Within r2SCAN meta-GGA, As substituting for Si at the (112)[1-10] Σ3 symmetric tilt grain boundary in fluorite-type CoSi2 (one solute per 1.04 nm² of boundary area) (remark: not checked against measurements) is found to have a solute binding energy at the most stable site relative to a substitutional site in bulk CoSi2, negative if bound of -0.18 eV.